Computed values

KPtSn$_{3}$ in #107 was studied in r2SCAN, where its reflectivity for light of wavelength 450 nm equals 50 %, its reflectivity for light of wavelength 550 nm equals 47 %, its reflectivity for light of wavelength 633 nm equals 59 % and its reflectivity for light of wavelength 650 nm equals 60 %.
Within r2SCAN, Ba$_{2}$PtSn$_{3}$ in #69 is found to have an average Bader charge of Ba of 1.31 e, an average Bader charge of Pt of -1.29 e and an average Bader charge of Sn of -0.45 e.
Within r2SCAN, Sr$_{2}$Pd$_{4}$InAs$_{3}$ in #115 is found to have a Drude plasma energy ħΩ_p of 4.18 eV, an rms band velocity at the Fermi level of 5.06 ×10⁵ m/s, a product of electrical resistivity ρ and carrier mean free path λ of 14.8 ×10⁻¹⁶ Ω m², a smallest principal plasma frequency of 3.31 eV, a maximum Drude plasma frequency of 4.56 eV and a figure of merit ρλ along the optimal transport axis of 12.5 ×10⁻¹⁶ Ω m².
Within r²SCAN+U, CrTiO3(OH) in Pmc21 is found to have a hole mass parallel to the c-axis of 1.8 m₀, a hole effective mass along b of 3.8 m₀ and a hole eff. mass (a direction) of 6.4 m₀.
Within r2SCAN, Li$_{8}$InO$_{6}$ in #148 is found to have an optical dielectric constant (real part, 633 nm) of 1.5 and an ε$_{2}$ at 633 nm of 0.37.
Within r²SCAN+U, CuPdP$_{2}$O$_{7}$ in #15 is found to have an average Bader charge of Cu of 1.35 e, an average Bader charge of Pd of 1.04 e, an average Bader charge of P of 3.87 e and an average Bader charge of O of -1.45 e.
Within r²SCAN+rVV10, orthorhombic antiperovskite Ba$_{3}$GeO is found to have an electron effective mass m* of 0.48 m₀.
HfTiZn$_{6}$ in #123 was studied in r2SCAN, where its B$_{0}$ equals 111 GPa.
Within r2SCAN, Ti$_{3}$SnN$_{2}$ in #194 is found to have an optical dielectric constant (real part, 633 nm) of -7.9 and an ε$_{2}$ at 633 nm of 21.
Within r2SCAN, Y4RhS3 in Cmmm is found to have an electronic density of states at the Fermi level N(E$_{F}$) of 0.61 per eV per atom.
KLiTiN$_{2}$ in #12 was studied in r2SCAN, where its energy separation between the two highest valence bands equals 0.16 eV.
Within r2SCAN, Sc6P2N in P21/c is found to have an absorptive part of the interband relative permittivity at 3 eV of 7.3 and an absorptive part of the interband relative permittivity at 5 eV of 8.5.
HgIn2NpBr6 in R3 was studied in r²SCAN+U, where its Hg 5d orbital occupancy per atom equals 10, its occupied Hg 5d band centre relative to the VBM equals -4.62 eV, its In 5s orbital occupancy per atom equals 1.9, its occupied In 5s band centre relative to the VBM equals -2.45 eV, its In 5p orbital occupancy per atom equals 0.8 and its Np 6d orbital occupancy per atom equals 2.2.
Within r²SCAN+rVV10, K$_{3}$SbTe$_{4}$ in #217 is found to have a theoretical E$_{g}$^dir of 0.55 eV and a theoretical band gap with SOC of 0.51 eV.
La$_{3}$ZrAl$_{8}$ in #160 was studied in r2SCAN, where its ρλ figure of merit along the worst transport axis equals 39.4 ×10⁻¹⁶ Ω m².
vacancy-ordered double perovskite Cs$_{2}$RuBr$_{6}$ was studied in HSE06, where its theoretical E$_{g}$^dir equals 1.59 eV.